First-principles data

Crystal	Symmetry	System	Method	Surface formation energy [J m-2]
Sr2AgAuBi2	P-6m2	(11-20) surface, 4.9 Å film	PET-OMAD-S (machine-learned potential)	0.6